Calculated properties

| Formula | Symmetry | System | Theory | Remark | Result |
|---|---|---|---|---|---|
| Ge1 N8 Pb1 Si4 | R3m | - | PET-MAD-S 1.6 (machine-learned potential) | - | elastic constant C44 172.2 GPa |
| Pt3SeS5 | - | sheet, +2.25% biaxial strain in its plane | PET-OMat-S+D3(BJ) (machine-learned potential) | - | energy relative to the unstrained cell 11.38 meV/atom; mean in-plane stress, positive in tension 2.111 N/m |
| ordered AlSe0.5S0.5 | P-6m2 | - | PBE+D3(BJ) | - | energy of formation -0.8 eV per atom |
| Cu1 F1 P1 Pb1 | P4/mmm | - | PET-MAD-S 1.6 (machine-learned potential) | without LO-TO splitting | top optical phonon 363 cm⁻¹ |
| Al1 As1 La1 Zn2 | P4/nmm | cell parameters taken from LaZn2InAs | GGA-PBE | - | calculated band gap 0.0 eV |
| ordered KCl0.5Br0.5 | R-3m | +2.25% biaxial strain parallel to (0001) | PET-OMat-S (machine-learned potential) | - | energy relative to the unstrained cell 2.511 meV/atom; mean in-plane stress, positive in tension 0.490 GPa |
| HfZr2SiO8 | P-4m2 | at 16 GPa | GGA-PBE | - | lattice constant a 3.433 Å; lattice constant c 10.31 Å; density 7.066 g/cm³; mean distance to the nearest neighbour 1.973 Å; mean distance from the Si site to its 4 nearest neighbours 1.896 Å |
| Cd2 Hg1 Mg1 Te4 | Pm | - | GGA-PBEsol | - | mean electron mass 0.07 electron masses |